Calculated properties

Al2Cu2PdCoHf2 in P-4m2; r²SCAN; unsigned quadrupole coupling constant (QCC) of Co: 3.44 MHz; highest ν_NQR(Co): 0.735 MHz; EFG tensor eigenvalue V_zz for Pd: -0.91 ×10²¹ V/m²; EFG asymmetry (Pd): 0.88; unsigned quadrupole coupling constant (QCC) of Pd: 14.5 MHz; highest ν_NQR(Pd): 3.93 MHz